{"compound": "diffusion of Al along the Σ11 (113)[1-10] symmetric tilt GB in fcc Rh", "method": "RPBE", "remark": "the same calculation in r2SCAN missed its lab check", "energy of the substitutional Al above the most stable state of Al there [eV]": 0.00, "energy of the pair of substitutional Al and a vacancy on Rh sites above the most stable state of Al there [eV]": 1.37, "energy of the Al interstitial or interstitialcy above the most stable state of Al there [eV]": 2.32}